Computed values

* GaP, antisite Ga on the P sublattice, charge -1, spin 1/2, about Cs symmetry, nucleus: P with 4 Ga at 2.35 to 2.41 Å, 3.78 Å from the atom with the most spin, mean of 2 alike: HSE06 hybrid DFT (remark: the isotropic part lacks core polarization) smallest-magnitude principal value of the ³¹P hyperfine tensor 48.7 MHz, median-magnitude eigenvalue of A(³¹P) 50.0 MHz, strongest principal phosphorus-31 hyperfine coupling 95.5 MHz